amorphous InGaZnO4, O atom (bonded to 2 In and 1 Ga; 1.57 Å from the defect) at interstitial H (charge -1; as a hydroxyl; nearest metals Ga at 2.3 Å, In at 2.4 Å, Ga at 2.4 Å, Ga at 2.6 Å and In at 3.0 Å) by LAK on r²SCAN geometries (remark: such values missed their lab check; a learned potential made the glass; metals trap two of the electrons, and in HSE06 such forms are almost never as stable as charge +1; includes a lasting rearrangement of the glass) -> ¹⁷O NMR quadrupolar coupling parameter C_Q 4.28 MHz
non-crystalline In2O3, O atom (bonded to 4 In; 2.99 Å from the defect) at interstitial H (charge -1; as H on metal; nearest metals In at 1.9 Å, In at 1.9 Å, In at 2.6 Å, In at 2.6 Å and In at 3.8 Å) by HSE06 on r²SCAN geometries (remark: such values missed their lab check; a learned potential made the glass; usually not the lowest form at this charge) -> ¹⁷O NMR quadrupolar coupling parameter C_Q -2.06 MHz
amorphous mixed oxide of indium, gallium and zinc in the atomic proportions 1:1:2, O atom (bonded to 1 In, 1 Ga and 1 Zn; 2.85 Å from the defect) at an O vacancy holding one H (charge -1; as H on metal; the missing O was bonded to 2 Ga and 1 Zn; nearest metals Ga at 1.6 Å, Zn at 2.0 Å, In at 3.0 Å, Zn at 3.2 Å and Zn at 3.4 Å) by r²SCAN (remark: such values missed their lab check; a learned potential made the glass; it may ionize in a larger cell; metals trap two of the electrons, and in HSE06 such forms are almost never as stable as charge +1; includes a lasting rearrangement of the glass) -> ¹⁷O NMR quadrupolar coupling parameter C_Q 5.49 MHz, electric-field-gradient (EFG) asymmetry η 0.17
amorphous mixed oxide of indium, gallium and zinc in the atomic proportions 3:1:2, O atom (bonded to 2 In and 1 Ga; 2.90 Å from the defect) at an O vacancy holding one H (charge +1; as H on metal; the missing O was bonded to 1 In, 1 Ga and 2 Zn; nearest metals Ga at 1.7 Å, In at 2.2 Å, Zn at 2.9 Å, Zn at 3.0 Å and Zn at 3.0 Å) by LAK on r²SCAN geometries (remark: such values missed their lab check; a learned potential made the glass; includes a lasting rearrangement of the glass) -> ¹⁷O NMR quadrupolar coupling parameter C_Q 5.34 MHz
amorphous In-Ga-Zn oxide (In:Ga:Zn = 2:1:3), O atom (bonded to 1 In, 1 Ga and 2 Zn; to 1 In, 1 Ga and 1 Zn without the defect; 3.40 Å from the defect) at an O vacancy (charge 0; the missing O was bonded to 2 In, 1 Ga and 1 Zn; nearest metals Ga at 1.7 Å, In at 2.1 Å, In at 2.4 Å, Zn at 2.7 Å and Zn at 2.9 Å) by r²SCAN (remark: such values missed their lab check; a learned potential made the glass; it may ionize in a larger cell) -> ¹⁷O NMR quadrupolar coupling parameter C_Q 3.06 MHz, electric-field-gradient (EFG) asymmetry η 0.63
non-crystalline In-Zn oxide of metal composition In:Zn = 1:3, O atom (bonded to 1 In and 4 Zn at 1.95 to 2.27 Å), undefected host, quenched structure no. 4 by HSE06 on r²SCAN geometries (remark: such values missed their lab check; a learned potential made the glass) -> ¹⁷O NMR quadrupolar coupling parameter C_Q 1.37 MHz
amorphous In-Ga-Zn oxide (In:Ga:Zn = 1:3:6), O atom (bonded to 1 Ga and 2 Zn; 3.27 Å from the defect) at an O vacancy holding two H (charge 0; as two H on metals; the missing O was bonded to 1 Ga and 3 Zn; nearest metals Ga at 1.9 Å, Zn at 2.0 Å, Zn at 2.0 Å, Zn at 2.3 Å and Ga at 3.4 Å) by LAK on r²SCAN geometries (remark: such values missed their lab check; a learned potential made the glass; the sign means little, as η is near 1) -> ¹⁷O NMR quadrupolar coupling parameter C_Q 4.33 MHz
amorphous mixed oxide of indium, gallium and zinc in the atomic proportions 1:3:2, O atom (bonded to 1 In, 1 Ga and 1 Zn at 1.83 to 2.13 Å), undefected host, quenched structure no. 7 by r²SCAN with semicore states (remark: such values missed their lab check; a learned potential made the glass) -> ¹⁷O NMR quadrupolar coupling parameter C_Q 4.75 MHz
amorphous In-Ga-Zn oxide (In:Ga:Zn = 4:1:1), O atom (bonded to 2 In, 1 Ga and 1 Zn; 3.74 Å from the defect) at interstitial H (charge +1; as a hydroxyl; nearest metals In at 2.6 Å, Zn at 2.6 Å, In at 2.7 Å, In at 2.8 Å and Ga at 3.2 Å) by LAK on r²SCAN geometries (remark: such values missed their lab check; a learned potential made the glass) -> ¹⁷O NMR quadrupolar coupling parameter C_Q 1.85 MHz
amorphous In-Zn oxide (In:Zn = 1:5), O atom (bonded to 1 In and 3 Zn; 3.20 Å from the defect) at interstitial H (charge -1; as a hydroxyl; nearest metals Zn at 2.3 Å, Zn at 2.3 Å, Zn at 2.6 Å, Zn at 2.7 Å and Zn at 2.9 Å) by r²SCAN (remark: such values missed their lab check; a learned potential made the glass; it may ionize in a larger cell; metals trap two of the electrons, and in HSE06 such forms are almost never as stable as charge +1) -> ¹⁷O NMR quadrupolar coupling parameter C_Q -2.91 MHz, electric-field-gradient (EFG) asymmetry η 0.67
amorphous mixed oxide of indium, gallium and zinc in the atomic proportions 5:1:3, O atom (bonded to 3 In; 2.92 Å from the defect) at interstitial H (charge -1; as H on metal; nearest metals In at 1.8 Å, In at 2.3 Å, In at 2.4 Å, Zn at 2.7 Å and In at 3.4 Å) by r²SCAN (remark: such values missed their lab check; a learned potential made the glass; usually not the lowest form at this charge; includes a lasting rearrangement of the glass) -> ¹⁷O NMR quadrupolar coupling parameter C_Q 5.09 MHz, electric-field-gradient (EFG) asymmetry η 0.79
amorphous mixed oxide of indium, gallium and zinc in the atomic proportions 1:4:1, O atom (bonded to 1 In and 2 Ga; 2.93 Å from the defect) at interstitial H (charge -1; as a hydroxyl; nearest metals Ga at 2.4 Å, Ga at 2.4 Å, Ga at 2.5 Å, In at 2.7 Å and In at 2.9 Å) by LAK on r²SCAN geometries (remark: such values missed their lab check; a learned potential made the glass; metals trap two of the electrons, and in HSE06 such forms are almost never as stable as charge +1; includes a lasting rearrangement of the glass) -> ¹⁷O NMR quadrupolar coupling parameter C_Q 4.55 MHz
non-crystalline In-Ga oxide of metal composition In:Ga = 1:5, O atom (bonded to 1 In and 2 Ga; 3.52 Å from the defect) at interstitial H (charge +1; as a hydroxyl; nearest metals In at 2.4 Å, Ga at 2.5 Å, In at 2.6 Å, Ga at 3.0 Å and Ga at 3.4 Å) by r²SCAN (remark: such values missed their lab check; a learned potential made the glass) -> ¹⁷O NMR quadrupolar coupling parameter C_Q 5.78 MHz, electric-field-gradient (EFG) asymmetry η 0.11
non-crystalline Ga-Zn oxide of metal composition Ga:Zn = 1:2, O atom (bonded to 1 Ga and 2 Zn; 3.03 Å from the defect) at an O vacancy (charge 0; the missing O was bonded to 2 Ga and 2 Zn; nearest metals Ga at 1.6 Å, Ga at 1.7 Å, Zn at 2.6 Å, Zn at 2.8 Å and Zn at 3.3 Å) by HSE06 on r²SCAN geometries (remark: such values missed their lab check; a learned potential made the glass; includes a lasting rearrangement of the glass) -> ¹⁷O NMR quadrupolar coupling parameter C_Q 4.72 MHz
amorphous mixed oxide of indium, gallium and zinc in the atomic proportions 2:1:1, O atom (bonded to 1 In, 1 Ga and 1 Zn at 1.85 to 2.19 Å), undefected host, quenched structure no. 3 by LAK on r²SCAN geometries (remark: such values missed their lab check; a learned potential made the glass) -> ¹⁷O NMR quadrupolar coupling parameter C_Q 3.22 MHz
amorphous mixed oxide of indium, gallium and zinc in the atomic proportions 1:2:1, O atom (bonded to 3 Ga and 1 Zn; to 2 Ga and 1 Zn without the defect; 3.27 Å from the defect) at an O vacancy holding one H (charge -1; as H on metal; the missing O was bonded to 3 Ga; nearest metals In at 1.6 Å, Zn at 1.7 Å, In at 2.6 Å, Ga at 2.7 Å and Zn at 3.9 Å) by HSE06 on r²SCAN geometries (remark: such values missed their lab check; a learned potential made the glass; metals trap two of the electrons, and in HSE06 such forms are almost never as stable as charge +1) -> ¹⁷O NMR quadrupolar coupling parameter C_Q 2.70 MHz